DFT results

When 15R-zinc sulfide (+1.5% equibiaxial strain in (0001)) is calculated with HSEsol (remark: doubtful: a label or description may not fit the structure that was computed), the calculated energy band gap is 3.18 eV. Experiment gives unstrained ZnS (phase not stated) a band gap of 3.6 eV (300 K).